## TiMnRuRh (F$\bar{4}$3m)
DFT-r2SCAN results
reflectivity at 450 nm: 57 %
reflectivity at 550 nm: 58 %
reflectivity at 633 nm: 57 %
reflectivity at 650 nm: 56 %

## RhPtSi (F$\bar{4}$3m)
DFT-r2SCAN results
reflectivity at 450 nm: 58 %
reflectivity at 550 nm: 60 %
reflectivity at 633 nm: 58 %
reflectivity at 650 nm: 57 %

## Mg$_6$In$_5$Bi (Immm)
DFT-r2SCAN results
reflectivity at 450 nm: 79 %
reflectivity at 550 nm: 78 %
reflectivity at 633 nm: 78 %
reflectivity at 650 nm: 78 %

## SnSbSe$_3$ (R3m)
r²SCAN+rVV10 results
reflectivity at 450 nm: 49 %
reflectivity at 550 nm: 50 %
reflectivity at 633 nm: 50 %
reflectivity at 650 nm: 49 %